DFT results

formula & space group & system & theory & remark & result \\
\hline
H interstitial near the interface between HfO$_2$/SiO$_2$ and Si$_{0.75}$Ge$_{0.25}$(001) strained to Si & - & 1.6 Å into the amorphous SiO2 from interface 1, the upper (001) face of Si0.75Ge0.25 against SiO2, bonded to 1 O at charge +1, bonded to 1 Si at charge -1 & r2SCAN meta-GGA & one site in one model; a lower state of another sort isn't counted; its depth differs with its charge; the same calculation in HSE06 missed its lab check & effective Hubbard correlation energy U of the defect at charge 0 -2.36 eV \\
acid dissociation [Ge(C$_6$H$_6$O$_7$)(OH)$_2$(H$_2$O)] ⇌ [Ge(C$_6$H$_5$O$_7$)(OH)$_2$(H$_2$O)]⁻ + H⁺ in water & - & ligand, in any protonation state: citrate & ωB97M-V/SMD//B3LYP-D4 with no outer waters and a literature proton hydration energy & this method missed its lab check; the method's mean absolute error on like measurements is 4.1 log units & pK_a at 25 °C -4.0; standard reaction free energy ΔG° at 25 °C -23.1 kJ mol⁻¹ \\
C at the bcc Mo Σ5 (210)[001] symmetric tilt GB & - & one impurity atom per 0.89 nm² & DFT (PBEsol) & only its sign in r2SCAN was checked against measurements & Rice-Wang strengthening energy per solute atom (positive = strengthening, negative = embrittling), solute in its most stable site on either fracture surface -0.07 eV \\
perovskite-structured CaSnO$_3$ & - & stress-free Pnma structure, pseudocubic axes a ≤ b ≤ c, single domain, 0 K, constant strain & DFT (PBEsol) & - & smallest eigenvalue of the static dielectric tensor 14.9; middle principal value of the diagonalised static permittivity tensor 15.5; largest principal static dielectric constant 25.3 \\
zinc-blende ZnS & - & H interstitial defect ($\mathrm{H_{i}}$), lowest-energy state along the hop path & HSE06 hybrid DFT & not checked against measurements & minimum principal component of the elastic dipole tensor, charge state +1, Fermi level at the valence band maximum (positive for expansion) 5.7 eV; elastic dipole P$_{mid}$ (intermediate eigenvalue, positive for outward expansion of the crystal), charge +1, E$_F$ = VBM 5.7 eV; most positive principal value of the elastic dipole tensor for charge state +1, Fermi level pinned at the VBM (positive for an expansive defect) 8.7 eV \\
W (110), bare & - & reaction Si2Cl6 → Si(SiCl3)Cl2* + Cl* at a full inhibitor layer of (dimethylamino)trimethylsilane (bound by SiMe3(NMe2) → SiC5H14N* + ½ H2; 2.0 per nm²), less one molecule per cell,, 1.48 nm² periodic slab model & rev-vdW-DF2//r²SCAN+rVV10 & not checked against measurements; other bonds change too & E(adsorbed products) − E(separated reactants) -5.86 eV \\
low-cristobalite SiO$_2$(101) (single-silanol coverage: 4.9 nm⁻²) & - & band of the rock of CH3 bonded to O (4 modes per cell) at the reacting site after the step O-H* + SiPh(OMe)3 → O-SiPh(OMe)2* + MeOH, slab model with a cell area of 1.6 nm² & r²SCAN+rVV10 & not checked against measurements; the product may have lower forms & out-of-plane IR intensity per cell 9.3 km/mol \\
clean (100) surface of TiN & - & reaction TiCl4 → TiCl4* (between the inhibitors) at a full inhibitor layer of acetylacetone (enol) (bound by Hacac → C5H7O2* + ½ H2; 3.4 per nm²), less one molecule per cell,, 1.78 nm² surface unit cell, gas-phase pressure of 10 Pa & transition-state theory on rev-vdW-DF2//r²SCAN+rVV10 & not checked against measurements; from a constrained structure, not a true saddle; the adsorbed precursor is ionized, so this holds only at about one per cell; the top may be a constrained point on the way into the layer; with estimated vibrations & log k (base 10, k in s⁻¹) for the surface reaction from the adsorbed state at 250 °C 9.4 \\
Ta(HCl)NCl2 adsorbed on N-terminated ε-TaN(10-11) & - & - & rev-vdW-DF2 & some starts fell apart, so it may be short-lived & total net Bader charge summed over the adsorbate atoms -0.56 e; adsorption-induced work function change at a coverage of one adsorbate per 1.12 nm² 0.16 eV; top harmonic vibrational frequency of the adsorbed species 2772 cm^-1 \\
S at the Σ7 (111) twist grain boundary in fcc Cu & - & substituting for Cu, 0.86 solute atoms per nm² & LAK + Landauer transport & the same calculation in r2SCAN missed its lab check on pure metals' clean boundaries; the solute changed the boundary's structure; may not be converged & impurity-induced excess boundary resistance (resistance × area) 0.069 fΩ m²; specific resistance 0.173 fΩ m²; mean electron reflection probability 16.2 %; Landauer G/A 0.9350 ×10¹⁵ S/m² \\
GaAs & - & Si incorporated on the As sublattice ($\mathrm{Si_{As}}$), charge -1, Td symmetry, local vibrational mode: the only one, 3-fold degenerate & HSE06 at r²SCAN's lattice & - & harmonic wavenumber for a supercell of 64 lattice sites with single-k-point sampling 402 cm^-1 \\
vacancy-compensated Sc-doped Pca2₁ Hf$_{0.5}$Zr$_{0.5}$O$_2$, Sc on 6.25% of cation sites and vacancies on 1.56% of O sites & - & (111) film, in-plane biaxial strain +1%, a single quasi-random Hf$_{15}$Zr$_{15}$Sc$_2$O$_{63}$ configuration & HSE06 on r²SCAN+rVV10 geometries & not checked against measurements & calculated bandgap energy (counting any defect levels) 5.04 eV \\
S in place of one Cu atom 1.0 Å below the Al-terminated θ-CuAl2(001) surface & - & S relaxes off the site & BEEF-vdW on rescaled rev-vdW-DF2 geometries & the same calculation in rev-vdW-DF2 missed its lab check on pure metals; reference state: a host atom moved far off its site & energy change on moving the impurity to this site from an equivalent site 3.5 Å below the surface -2.43 eV \\
gas-phase reaction InCl2(acac) → InCl2 + acac & - & acac: acetylacetonato & a collision-limit estimate on r²SCAN-D4//PBE0-D3(BJ) & not checked against measurements & maximum possible log10 k∞ at 200 °C, k∞ in s⁻¹ -18.1; maximum possible log10 k∞ at 300 °C, k∞ in s⁻¹ -11.3; maximum possible log10 k∞ at 400 °C, k∞ in s⁻¹ -6.5 \\
Bi_4/graphene & - & most stable three-dimensional or standing geometry & r²SCAN+rVV10 & - & shortest Bi-Bi distance in the cluster 2.98 Å; distance to the nearest surface C atom 3.74 Å; Σq_Bader over the cluster atoms 0.06 e; cluster-projected net spin moment, Hirshfeld scheme 0.0 μB; energy to detach the cluster from the support with its shape held frozen (positive if bound) 0.54 eV \\
OsCl$_3$ + Cl channel of gas-phase OsCl$_4$ dissociation & - & - & CCSD(T)//ωB97X-D3(BJ) & not checked against measurements; a ground state's spin is unsure & bond dissociation energy at 0 K 2.72 eV \\
the reaction SiBr3Cl* → SiBr3* + Cl* on Si-terminated C54-TiSi2(111) & - & - & harmonic transition-state theory on r²SCAN+rVV10//rev-vdW-DF2 & the same calculation in rev-vdW-DF2 missed its lab check on barriers & 200 °C forward rate constant, log10(k/s⁻¹) 5.5; 300 °C forward rate constant, log10(k/s⁻¹) 6.7; 400 °C forward rate constant, log10(k/s⁻¹) 7.6; 300 °C reverse rate constant per site at unit coverages, log10(k/s⁻¹) -0.3; log10 γ at 300 °C, γ = reaction probability per gas-surface collision -6.5 \\
solid C20H28N8Si (SMILES Cc1cc(C)n([Si](n2nc(C)cc2C)(n2nc(C)cc2C)n2nc(C)cc2C)n1) & - & molecular crystal in the P-1 structure, primitive cell of 4 formula units & rev-vdW-DF2 & - & average Si–N bond length 1.744 Å; closest intermolecular N···H contact 2.48 Å; closest intermolecular C···H contact 2.69 Å; closest intermolecular H···H contact 2.16 Å \\
AlAs & - & O incorporated on the As sublattice ($\mathrm{O_{As}}$), charge state -1, off-center O, free-carrier scattering neglected, defect concentration 1×10²⁰ cm⁻³ & PBEsol (partly with r²SCAN force constants) + T-matrix and Boltzmann transport & the same calculation in r2SCAN missed its lab check on dopants that give free carriers; the defect's scattering is probably a little low & reduction in lattice thermal conductivity at 300 K 61 %; increase in inverse thermal conductivity at 300 K 22 m K/kW \\
solid Co(C5Me5)2 & - & molecular crystal, space group Cmce, 2 formula units per primitive cell & rev-vdW-DF2 & this method missed its lab check on differences between like compounds; probably too high, as the crystal has no thermal expansion or disorder; the crystal has an imaginary mode; a very soft mode may overstate the entropy and pressure & entropy of sublimation at 298 K and 1 bar 216 J/(mol K) \\
one Ag atom on free-standing pristine graphene, at 6% biaxial tension & - & - & RPBE on r²SCAN+rVV10 geometries & not checked against measurements & activation energy for penetration of the sheet from the site where it lands 9.08 eV \\
the gas-phase reaction [Li(NEt2)]2 → 2 Li(NEt2) & - & - & a collision-limit estimate on ωB97M(2)//PBE0-D3(BJ) & not checked against measurements & maximum possible log10 k∞ at 200 °C, k∞ in s⁻¹ -4.7; maximum possible log10 k∞ at 300 °C, k∞ in s⁻¹ -0.6; maximum possible log10 k∞ at 400 °C, k∞ in s⁻¹ 2.2 \\
Ru (0001), bare & - & reaction HfCl4 → HfCl3* + Cl* at a full inhibitor layer of butanethiol (bound by BuSH → C4H9S* + ½ H2; 5.7 per nm²), less one molecule per cell,, 1.57 nm² periodic slab model & r²SCAN+rVV10 & not checked against measurements & E(adsorbed products) − E(separated reactants) -1.09 eV \\
gas-phase abstraction Ir(EtCp)(chd) + OH → Ir(cyclo[C(CH2CH2)CHCHCHCH])(chd) + H2O & - & chd: 1,3-cyclohexadiene & ωB97X-D3(BJ) & - & length of the reacting C–H bond in the first reactant 1.10 Å; Mayer bond index for the C-H bond that reacts in the first reactant 0.97; Hirshfeld atomic charge on iridium in reactant 1 0.15 e; q$_{Hirshfeld}$(C) at the reaction site in the first reactant -0.12 e \\
aqueous-phase ligand substitution step [WO$_2$(C$_2$H$_3$O$_2$)(OH)$_3$]²⁻ + C$_2$H$_4$O$_2$ ⇄ [WO$_2$(C$_2$H$_3$O$_2$)$_2$(OH)$_2$]²⁻ + H$_2$O & - & ligand, in any protonation state: acetate & r²SCAN-D4/SMD//B3LYP-D4 with no outer waters & not checked against measurements, and ωB97M-V/SMD's mean absolute error on binding constants is 8.1 log units & base-10 logarithm of the equilibrium constant at 25 °C 3.4 \\
polar orthorhombic ZrO$_2$ (space group Pca2_1) with 6.25% of the cations replaced by Ga and 6.25% by Ta & - & unstressed, a single quasi-random Zr$_{28}$Ga$_2$Ta$_2$O$_{64}$ supercell, uniform P reversal in which polar and spacer layers trade places & DFT (PBEsol) & not checked against measurements; another path to the same state is lower & energy barrier for polarization reversal 71.0 meV per formula unit \\
fluorite-type CoSi$_2$ & Fm-3m, #225 & Sn incorporated on the Si sublattice ($\mathrm{Sn_{Si}}$) & DFT (PBEsol) & not checked against measurements & Ω$_{rel}$ 9.9 Å^3; strain derivative of the formation energy under tensile biaxial strain in the (001) plane -94 meV/%; strain derivative of the defect formation energy under uniaxial tension along [100] -29 meV/% \\
a free-standing (101) film of 6 cation layers cut from rutile (P42/mnm) SnO2 & - & with 1 HF taken up on each face per 27 Å² cell & r²SCAN+rVV10 & not checked against measurements & relative change in interlayer spacing from the bulk value for cation layers 1 and 2 (layer 1 at the surface, mean of the two faces) -0.9 %; relative change in interlayer spacing from the bulk value for cation layers 2 and 3 (layer 1 at the surface, mean of the two faces) 0.2 %; relative change in interlayer spacing from the bulk value for cation layers 3 and 4 (layer 1 at the surface, mean of the two faces) -0.2 % \\
gaseous CoCl(CO)3 & - & name: tricarbonylchlorocobalt & B2GP-PLYP-D3(BJ)//ωB97X-D3(BJ) & not checked against measurements; the double hybrid and the other functionals disagree; a ground state's spin is unsure & vertical EA 0.16 eV \\
otherwise H-saturated Si(110) surface & - & band of the Si-H stretch of SiH bonded to three Si (2 modes per cell) at the reacting site after the step SiH2Cl2(g) → SiH2Cl* + Cl* (at two bonded surface atoms (bare Ge and bare Ge)), slab model with a cell area of 1.3 nm² & rev-vdW-DF2 & the product may have lower forms & mean harmonic wavenumber weighted by IR intensity 2107 cm^-1 \\
low-density a-InGaZnO$_4$ model with ρ = 4.75 g·cm⁻³ & - & O atom (bonded to 2 In and 1 Ga; 3.02 Å from the defect) at interstitial H (charge -1; as H on metal; nearest metals Zn at 1.7 Å, In at 2.1 Å, Zn at 2.9 Å, In at 2.9 Å and Ga at 3.3 Å) & LAK on r²SCAN geometries & such values missed their lab check; a learned potential made the glass; usually not the lowest form at this charge & electric quadrupole coupling constant C_Q of the O-17 nucleus 4.87 MHz \\
clean Co(0001) vs. amorphous SiO$_2$ with 4.1 OH/nm² & - & initial uptake of HfCl4 after the inhibitor ethanol (100 Pa; a layer with a one-molecule gap in each cell wherever it stays), under 10 Pa of precursor & transition-state theory on optB88-vdW//r²SCAN+rVV10 (no better than guessing on published processes) & r2SCAN+rVV10 missed its lab check on sticking probabilities; first steps on ideal surfaces, not a film's selectivity; one patch of a glass that a learned potential made; the limits are for a further step that takes 1 s or no time; the slab has a lower form; this approach missed its lab check on selectivity; uptake on Co(0001) is rough & lower bound on the uptake rate on Co(0001) relative to that on SiO$_2$ at 150 °C, as log10 -5.0; lower bound on the uptake rate on Co(0001) relative to that on SiO$_2$ at 250 °C, as log10 -4.6; lower bound on the uptake rate on Co(0001) relative to that on SiO$_2$ at 350 °C, as log10 -5.2; upper estimate of log10 of the uptake rate on Co(0001) relative to SiO$_2$ at 150 °C -3.7; upper estimate of log10 of the uptake rate on Co(0001) relative to SiO$_2$ at 250 °C -3.6; upper estimate of log10 of the uptake rate on Co(0001) relative to SiO$_2$ at 350 °C -3.4 \\